r2SCAN+rVV10 gives P-3m1 La2O2S(0001) on P63/mmc Sc2O2S(0001), fit 2 a work of separation (WoS) of 0.860 J m⁻², a shortest nearest-neighbour distance across the interface of 1.98 Å and an interfacial dipole energy of -1.04 eV. r2SCAN+rVV10 gives rutile-type RuO$_2$(100)/cubic InAs(110) (remark: this method failed a lab check: work of separation) a work of separation (WoS) of 1.16 J m⁻². r2SCAN+rVV10 gives cubic Ge(111)/rhombohedral CrGeTe$_3$(0001) a work of separation (WoS) of 0.616 J m⁻², a shortest nearest-neighbour distance across the interface of 3.31 Å and an interfacial dipole energy of 0.417 eV. r2SCAN+rVV10 gives I4/mmm Gd2BiO2(103) on Fm-3m MgO(100) (remark: this method failed a lab check: work of separation) a work of separation (WoS) of 0.803 J m⁻². r2SCAN+rVV10 predicts that P-4m2 HgCdTe2(001) [zincblende (100)] on I41/amd Mg2NF(001) has a work of separation (WoS) of 0.447 J m⁻², a shortest nearest-neighbour distance across the interface of 2.29 Å and an interfacial dipole energy of 0.877 eV. r2SCAN+rVV10 gives Pm-3m RuAl(110) on Pnma SnSe(100) (remark: this method failed a lab check: work of separation) a work of separation (WoS) of 1.46 J m⁻². r2SCAN+rVV10 predicts that F-43m InP(110) on Fm-3m PbS(110), fit 3 has a work of separation (WoS) of 0.622 J m⁻², a shortest nearest-neighbour distance across the interface of 2.14 Å and an interfacial dipole energy of 0.807 eV. r2SCAN+rVV10 gives 4H SiC(0001)B on C2/m MnPS3(001), fit 2 a work of separation (WoS) of 0.561 J m⁻², a shortest nearest-neighbour distance across the interface of 2.38 Å and an interfacial dipole energy of 0.821 eV.